First-principles data

hybrid DFT (HSE06) gives interstitial F next to interstitial F in InGaZnO4 (space group P2/m) (Ga and Zn ordered in rows, charge -1, spin 1/2, about Cs symmetry, nucleus: O with 2 Zn at 1.91 to 2.04 Å and 2 Ga at 1.93 to 2.05 Å, 2.44 Å from the atom with the most spin, mean of 2 alike) (remark: this charge is never the stable one) a Fermi contact hyperfine coupling a_iso of ¹⁷O of -10.5 MHz, an A_dip(¹⁷O) (A∥ = A_iso + 2A_dip) of -9.09 MHz, a ¹⁷O quadrupole coupling constant of -1.77 MHz, an EFG asymmetry (V_xx − V_yy)/V_zz of 0.83, a Voronoi atomic spin population ρ of 0.048 electrons and a N_s↑ − N_s↓ in the atom's PAW sphere of 0.002 electrons.